Calculated properties

amorphous HfO2 with 6.7 OH/nm², (cyclopentadienyl)tris(dimethylamido)hafnium adsorbed on a full inhibitor layer of benzotriazole (bound by benzotriazole + OH* → C6H4N3* + H2O; 4.2 per nm²), A = 1.19 nm² per cell / transition-state theory on optB88-vdW//r2SCAN+rVV10 (remark: not checked against measurements; one patch of a glass that a learned potential made; with estimated vibrations) / Arrhenius activation energy of molecular desorption (250 °C) 1.08 eV / log10 of the rate constant of molecular desorption in s⁻¹ (150 °C) 6.3 / log10 of the rate constant of molecular desorption in s⁻¹ (250 °C) 8.7 / log10 of the rate constant of molecular desorption in s⁻¹ (350 °C) 10.4